Calculated properties

reaction Ru(EtCp)* + H* → Ru* + EtCpH* on Ru/Si-terminated CsCl-type RuSi(110), EtCpH: 1-ethylcyclopentadiene
functional: rev-vdW-DF2
remark: this method missed its lab check; the saddle has no imaginary mode on a rigid slab; close to its periodic image, so may depend on the cell's size; the saddle is only one stage's, and another may be higher; the barrier may be too low, as DFT didn't follow the whole path; DFT didn't follow the whole path
activation energy relative to the separately adsorbed reactants: 2.67 eV

Si₂CN₄ (silicon carbodiimide nitride) (Aea2, orthorhombic), Sb(Si) center
functional: DD-RSH-CAM
remark: this charge state isn't settled
shortest Sb–N separation, defect charge -3: 1.99 Å
off-center displacement of Sb (charge state -3): 0.86 Å

a-Si₃N₄ slab terminated by NH₂ (4.3 nm⁻²) and NH (4.3 nm⁻²), reaction Ru(tmm)(CO)3 → Ru(tmm)(CO)2* + CO (Ru(tmm)(CO)3 = tricarbonyl(trimethylenemethane)ruthenium) at a full inhibitor layer of HCOOH (bound by HCOOH + NH2* → CHO2* + NH3; 4.3 per nm²), 1.16 nm² supercell
functional: HSE06-D3(BJ)//r2SCAN+rVV10
remark: not checked against measurements; an unconfirmed saddle; its edge-sharing tetrahedra may be unusually reactive; one patch of a glass that a learned potential made; the slab has a lower form
ETS − E(separated reactants): 1.10 eV
surface reaction barrier starting from the adsorbed state: 1.75 eV
change in transition-state energy on inhibition, inhibited minus uninhibited, most favourable site on each surface: 0.26 eV

Mn substituting for Si at the coincidence interface of C54 TiSi2(001) with Si-terminated 3C-SiC(111), one solute atom per 0.59 nm², matched at 3:7 surface cells, rotated by 10.7°, SiC strained by 1.6% and 1%, with a the shortest axis and c the longest
functional: DFT-PBEsol
remark: not checked against measurements; an idealized interface, with no sites tried inside the SiC
minimum segregation energy over all sites, relative to a substitutional site in bulk TiSi₂ (negative if bound): -2.77 eV

amorphous SiO2, one H2 molecule, at one cell's bottleneck, in a ring of 9 Si and 9 O atoms, centred 2.25 Å from the nearest atom of the undisturbed glass, closest contact H to O 2.18 Å
functional: rev-vdW-DF2 on r2SCAN+rVV10 geometries
remark: not checked against measurements; a learned potential made the glass
percolation barrier for permeation through the glass, measured from the free gas: 0.37 eV
Ea for diffusion (highest transition state on the easiest route through the glass vs. the most stable site): 0.51 eV

HI adsorbed on Ni-terminated δ-Ni₂Si(100) (axes b < a < c)
functional: optB88-vdW//rev-vdW-DF2
remark: the same calculation in rev-vdW-DF2 missed its lab check
adsorption energy ΔE_ads (exothermic negative): -0.77 eV

Σ5 (210)[001] symmetric tilt grain boundary of Cu3Au-type Al₃Sc with substitutional Ti on Al sites, areal solute density 0.89 atoms/nm²
functional: DFT-PBEsol
remark: not checked against measurements
E_seg at the most stable site vs. the same site type in bulk Al₃Sc (negative if bound): -0.52 eV

interstitial hydrogen near the interface between GeO₂ and Ge(001), d = 0.8 Å from interface 1 into a-GeO₂, bonding: 1 O (q = +1), 1 O (q = -1)
functional: hybrid DFT (HSE06)
remark: one site in one model; a metastable level; includes a wider rearrangement of the stack; the H stays a proton, with its electrons on the stack's own atoms; this method missed its lab check
thermodynamic transition level ε(0/-1) relative to the Ge valence band maximum: 0.38 eV
distance of the (0/-1) trap level below EC of Ge: 0.29 eV
E(0/-1) − EV, with EV of amorphous GeO₂: 3.91 eV
energy from the 0/-1 transition level up to the amorphous GeO₂ CBM: 1.28 eV